DFT results

4H-silicon carbide, defect pair of gallium incorporated on the silicon sublattice and a carbon vacancy (GaSi–VC), 4H polytype, charge 0, spin 1/2, on the hexagonal site of Si and the quasi-cubic site of C, about Cs symmetry, nucleus: Si with 4 C at 1.88 to 1.89 Å, 3.03 Å from the atom with the most spin, mean of 2 alike
functional: HSE06
remark: the isotropic part lacks core polarization
principal ²⁹Si hyperfine value (smallest in size): -20.8 MHz
principal ²⁹Si hyperfine value (middle in size): -21.0 MHz
principal ²⁹Si hyperfine value (largest in size): -29.4 MHz

diamond cubic silicon, defect pair of a substitutional germanium atom and a substitutional tellurium atom (GeSi–TeSi), charge +1, spin 1/2, about C3v symmetry, nucleus: Si with 4 Si at 2.36 Å, 4.47 Å from the atom with the most spin, mean of 3 alike
functional: HSE06
remark: probably depends on the cell's size; sensitive to the k-mesh; the isotropic part lacks core polarization
principal ²⁹Si hyperfine value (smallest in size): -15.0 MHz
principal ²⁹Si hyperfine value (middle in size): -15.3 MHz
principal ²⁹Si hyperfine value (largest in size): -15.4 MHz